We ran PBE+D3(BJ) on HfTiS2Se2 [P3m1] and found that its formation energy per atom is -1.38 eV atom⁻¹.

When S6Sn2V [No. 164] is calculated with PBE+D3(BJ), the formation energy per atom is -0.61 eV atom⁻¹.